DFT results

optB86b-vdW run on YB2C2 (space group I4/mcm), (101) surface, 10.6 Å film finished: work function = 3.36 eV
WC run on Sr₅Sn₂, film with its surfaces parallel to the (001) planes, ≈8-Å-thick layer finished: work function = 2.92 eV
DFT-HSE06 run on Y₂PtTe, film with its surfaces parallel to the (112̄0) planes, thickness ≈ 12 Å, indices referred to the ordered cell finished: work function = 3.26 eV
DFT-PBEsol run on BaGa2Ge2 (space group P-3m1), (10-11) surface, 13.4 Å film finished: work function = 3.54 eV
HSEsol run on Au3Zn (space group P-6m2), (11-20) surface, 5.8 Å film finished: work function = 4.79 eV
DFT-r2SCAN run on IrPt₂ (space group P3̄m1, #164), (101̄0) surface plane, thickness t = 12.0 Å finished: work function = 5.50 eV
DFT-PBEsol run on W5Ag2 (space group C2/m), (100) surface, 9.2 Å film finished: work function = 4.56 eV
DFT-PBEsol run on BaAg₂BiAs (space group P4/nmm, #129), (100) surface plane, thickness t = 9.4 Å finished: work function = 3.74 eV